Computed values

Calculations on SnZnTi₄ (C2/m) with DFT (r2SCAN) (remark: metallic, and in good metals electrons carry most of the heat) yield a B/G ratio of 1.75, a vl of 5.76 km s⁻¹, a shear-wave speed cs of 3.28 km s⁻¹, a vm of 3.64 km s⁻¹, a T_Debye of 420 K and a minimum lattice thermal conductivity of 1.0 W m-1 K-1.
With DFT (r2SCAN), we obtain for In₂Mg₆Ca (P4/mmm) (remark: metallic, and in good metals electrons carry most of the heat) a B/G ratio of 3.02, a vl of 4.31 km s⁻¹, a shear-wave speed cs of 2.07 km s⁻¹, a vm of 2.32 km s⁻¹, a T_Debye of 237 K and a minimum lattice thermal conductivity of 0.55 W m-1 K-1.
With DFT (r2SCAN), we obtain for BaB4O7 (Pmn21) a B/G ratio of 1.31, a vl of 8.64 km s⁻¹, a shear-wave speed cs of 5.31 km s⁻¹, a vm of 5.86 km s⁻¹, a T_Debye of 843 K and a minimum lattice thermal conductivity of 2.5 W m-1 K-1.
Calculations on LuIrSn (P-62m) with DFT (r2SCAN) (remark: metallic, and in good metals electrons carry most of the heat) yield a B/G ratio of 2.68, a vl of 3.91 km s⁻¹, a shear-wave speed cs of 1.95 km s⁻¹, a vm of 2.19 km s⁻¹, a T_Debye of 239 K and a minimum lattice thermal conductivity of 0.59 W m-1 K-1.
When HfSrO3 (orthorhombic perovskite, Pnma) is measured, the longitudinal speed of sound is 6118 m/s (ceramic, 298 K, 91% dense, ultrasonic pulse-echo), the transverse speed of sound is 3531 m/s (ceramic, 298 K, 91% dense, ultrasonic pulse-echo) and the Debye temperature is 490 K (ceramic, from elastic constants, 91% dense, ultrasonic pulse-echo). Calculations on cubic HfSrO₃ (Pm-3m) with DFT (r2SCAN) yield a B/G ratio of 1.63, a vl of 6.52 km s⁻¹, a shear-wave speed cs of 3.78 km s⁻¹, a vm of 4.20 km s⁻¹, a T_Debye of 519 K and a minimum lattice thermal conductivity of 1.4 W m-1 K-1.
With DFT (r2SCAN), we obtain for GaAg₂BSe₄ (I-4) a B/G ratio of 4.27, a vl of 3.86 km s⁻¹, a shear-wave speed cs of 1.63 km s⁻¹, a vm of 1.84 km s⁻¹, a T_Debye of 196 K and a minimum lattice thermal conductivity of 0.51 W m-1 K-1.
Calculations on C24H18BrCo2KO8 (P-1) with r2SCAN+rVV10 yield a B/G ratio of 2.24, a vl of 3.71 km s⁻¹, a shear-wave speed cs of 1.96 km s⁻¹, a vm of 2.19 km s⁻¹, a T_Debye of 303 K and a minimum lattice thermal conductivity of 0.91 W m-1 K-1.
With DFT (r2SCAN), we obtain for NaSH (P2₁/m) a B/G ratio of 2.05, a vl of 4.55 km s⁻¹, a shear-wave speed cs of 2.47 km s⁻¹, a vm of 2.76 km s⁻¹, a T_Debye of 319 K and a minimum lattice thermal conductivity of 0.80 W m-1 K-1.
With DFT (r2SCAN), we obtain for Y2MgPdO6 (P21/c) a B/G ratio of 2.10, a vl of 6.98 km s⁻¹, a shear-wave speed cs of 3.77 km s⁻¹, a vm of 4.20 km s⁻¹, a T_Debye of 556 K and a minimum lattice thermal conductivity of 1.6 W m-1 K-1.
Calculations on MgSn2Se4 (C2) with r2SCAN+rVV10 yield a B/G ratio of 2.63, a vl of 2.67 km s⁻¹, a shear-wave speed cs of 1.34 km s⁻¹, a vm of 1.50 km s⁻¹, a T_Debye of 145 K and a minimum lattice thermal conductivity of 0.31 W m-1 K-1.
Calculations on In₃Cu₂RhMg₃ (P-62m) with DFT (r2SCAN) (remark: metallic, and in good metals electrons carry most of the heat) yield a B/G ratio of 2.41, a vl of 4.21 km s⁻¹, a shear-wave speed cs of 2.18 km s⁻¹, a vm of 2.44 km s⁻¹, a T_Debye of 277 K and a minimum lattice thermal conductivity of 0.70 W m-1 K-1.
With DFT (r2SCAN), we obtain for CaMg2Ga2N4 (Cm) a B/G ratio of 1.86, a vl of 7.28 km s⁻¹, a shear-wave speed cs of 4.07 km s⁻¹, a vm of 4.53 km s⁻¹, a T_Debye of 581 K and a minimum lattice thermal conductivity of 1.6 W m-1 K-1.
With DFT (r2SCAN), we obtain for CaB₂S₃O₁₃ (P2₁/m) a B/G ratio of 1.37, a vl of 5.54 km s⁻¹, a shear-wave speed cs of 3.37 km s⁻¹, a vm of 3.72 km s⁻¹, a T_Debye of 493 K and a minimum lattice thermal conductivity of 1.4 W m-1 K-1.
With DFT (r2SCAN), we obtain for In₄Pd₂Tm₅ (Pbam) (remark: metallic, and in good metals electrons carry most of the heat) a B/G ratio of 1.91, a vl of 3.65 km s⁻¹, a shear-wave speed cs of 2.03 km s⁻¹, a vm of 2.26 km s⁻¹, a T_Debye of 236 K and a minimum lattice thermal conductivity of 0.53 W m-1 K-1.
With r2SCAN+rVV10, we obtain for La3SnTe2 (C2/c) (remark: metallic, and in good metals electrons carry most of the heat) a B/G ratio of 1.82, a vl of 3.90 km s⁻¹, a shear-wave speed cs of 2.20 km s⁻¹, a vm of 2.44 km s⁻¹, a T_Debye of 224 K and a minimum lattice thermal conductivity of 0.44 W m-1 K-1.
With DFT (r2SCAN), we obtain for PdAgF₆ (P-1) a B/G ratio of 2.34, a vl of 3.32 km s⁻¹, a shear-wave speed cs of 1.73 km s⁻¹, a vm of 1.94 km s⁻¹, a T_Debye of 244 K and a minimum lattice thermal conductivity of 0.67 W m-1 K-1.
Calculations on SrMg3Ga2 (C2/m) with DFT (r2SCAN) (remark: metallic, and in good metals electrons carry most of the heat) yield a B/G ratio of 1.54, a vl of 4.76 km s⁻¹, a shear-wave speed cs of 2.81 km s⁻¹, a vm of 3.11 km s⁻¹, a T_Debye of 321 K and a minimum lattice thermal conductivity of 0.69 W m-1 K-1.
With DFT (r2SCAN), we obtain for Ta3V4Sn (P4/mmm) (remark: metallic, and in good metals electrons carry most of the heat) a B/G ratio of 2.26, a vl of 4.94 km s⁻¹, a shear-wave speed cs of 2.61 km s⁻¹, a vm of 2.91 km s⁻¹, a T_Debye of 342 K and a minimum lattice thermal conductivity of 0.88 W m-1 K-1.
With DFT (r2SCAN), we obtain for ScZr3In4 (P4/mmm) (remark: metallic, and in good metals electrons carry most of the heat) a B/G ratio of 1.76, a vl of 4.71 km s⁻¹, a shear-wave speed cs of 2.68 km s⁻¹, a vm of 2.98 km s⁻¹, a T_Debye of 316 K and a minimum lattice thermal conductivity of 0.71 W m-1 K-1.
With r2SCAN+rVV10, we obtain for Ba₄Ge₂Te₅Se₃ (P1) a B/G ratio of 2.11, a vl of 2.96 km s⁻¹, a shear-wave speed cs of 1.60 km s⁻¹, a vm of 1.78 km s⁻¹, a T_Debye of 163 K and a minimum lattice thermal conductivity of 0.32 W m-1 K-1.
With DFT (r2SCAN), we obtain for Ca3PtAg2 (Cmmm) (remark: metallic, and in good metals electrons carry most of the heat) a B/G ratio of 2.30, a vl of 3.52 km s⁻¹, a shear-wave speed cs of 1.85 km s⁻¹, a vm of 2.06 km s⁻¹, a T_Debye of 215 K and a minimum lattice thermal conductivity of 0.49 W m-1 K-1.
With DFT (r2SCAN), we obtain for LiTiO₅P (P-1) a B/G ratio of 1.73, a vl of 7.10 km s⁻¹, a shear-wave speed cs of 4.06 km s⁻¹, a vm of 4.51 km s⁻¹, a T_Debye of 607 K and a minimum lattice thermal conductivity of 1.7 W m-1 K-1.
With DFT (r2SCAN), we obtain for In₃PdMg₄ (P4/mmm) (remark: metallic, and in good metals electrons carry most of the heat) a B/G ratio of 2.78, a vl of 3.87 km s⁻¹, a shear-wave speed cs of 1.91 km s⁻¹, a vm of 2.14 km s⁻¹, a T_Debye of 232 K and a minimum lattice thermal conductivity of 0.56 W m-1 K-1.
With DFT (r2SCAN), we obtain for MoTaC (P3m1) (remark: metallic, and in good metals electrons carry most of the heat) a B/G ratio of 1.73, a vl of 6.32 km s⁻¹, a shear-wave speed cs of 3.61 km s⁻¹, a vm of 4.01 km s⁻¹, a T_Debye of 507 K and a minimum lattice thermal conductivity of 1.4 W m-1 K-1.